Computed values

| crystal | space group | system | functional | remark | result |
|---|---|---|---|---|---|
| reaction in which gaseous YCl3 and Al(N(CH3)2)3 swap ligands to produce gaseous Y(N(CH3)2)Cl2 and Al(N(CH3)2)2Cl | - | - | ωB97X-D3(BJ) | - | r_Y–N (new bond in product 1) 2.09 Å; first-product Mayer bond order for the newly created Y–N bond 1.00; Hirshfeld atomic charge of yttrium in product 1 0.85 e; r_Al–Cl (new bond in product 2) 2.10 Å; Mayer bond order between the newly bonded Al and Cl atoms in the second product 1.13; Hirshfeld charge on Al in the second product 0.57 e |
| Ag dissolved interstitially in a-SiCN:H with 21% H | - | net charge -1, mean of per-cell minimum-energy sites | r2SCAN | the glass is a bond-switching model; the guest binds to a flaw of the glass in some cells | QB(Ag) 0.06 e; total magnetization 0.0 Bohr magnetons |
| Ti2AlC | P63/mmc | Na on Ti's site | RPBE on r2SCAN geometries | not checked against measurements; a structure wasn't relaxed in its final electronic state | dissolution energy of Na with elemental bulk Na and Ti as reference states 4.40 eV |
| amorphous In-Ga-Zn oxide (In:Ga:Zn = 10:1:1) | - | Zn atom (bonded to 4 O; 2.88 Å from the defect) at interstitial H (charge -1; as H on metal; nearest metals In at 1.8 Å, In at 2.8 Å, Zn at 2.9 Å, Ga at 3.2 Å and In at 3.2 Å) | r2SCAN | not checked against measurements; a learned potential made the glass; usually not the lowest form at this charge; includes a lasting rearrangement of the glass; without the cell's charged background, about 0.2 eV higher per unit of positive charge; with the core hole its sign may differ | Zn 1s binding energy shift in the initial-state approximation, relative to the Zn mean in the pristine film 0.23 eV; defect-induced initial-state shift in the Zn 1s binding energy of the same atom -0.12 eV |